compound  symmetry  system  functional  remark  result
cobalt  P63/mmc  migration of the phosphorus interstitial, ferromagnetic phase, highest saddle-point configuration of the 3D diffusion pathway, 9 Co in the first shell of P  RPBE  -  net Bader charge of phosphorus -0.14 e; P Bader volume 10.9 Å3; P magnetic moment 0.04 μ_B; net magnetic moment change vs. the perfect lattice -3.1 μ_B
amorphous In-Ga-Zn-O (In:Ga:Zn = 2:1:3)  -  Zn atom (bonded to 5 O at 1.92 to 2.40 Å), pristine structure from quench run 6  LAK on r2SCAN geometries  such values missed their lab check; a learned potential made the glass; the sign means little, as η is near 1  C_Q(⁶⁷Zn) -21.9 MHz